Simulation summary

Crystal, Space group, Functional, Remark, Result
hexagonal Bi2Ge2Te5, P-3m1, vdW-DF-cx, without spin-orbit coupling, calculated energy band gap 0.47 eV
intermetallic La3Mg7Sn4, C2/m, DFT-r2SCAN, -, total magnetic moment per atom 0.00 μ_B/atom